First-principles data

Within HSE06, missing O atom with 2 F atoms added, near the boundary of monoclinic HfO2(001) on amorphous SiO2 (0.7 Å from interface 1 in m-HfO2) (remark: one site in one model; not checked against measurements) is found to have a binding energy (positive if bound) relative to 2 separate atoms of interstitial F 3.4 Å into the monoclinic HfO2 (Fermi level at mid-gap of monoclinic HfO2) of 4.89 eV and a binding energy (positive if bound) relative to 2 separate atoms of interstitial F 3.4 Å into the monoclinic HfO2 (Fermi level at the CBM of monoclinic HfO2) of 1.95 eV.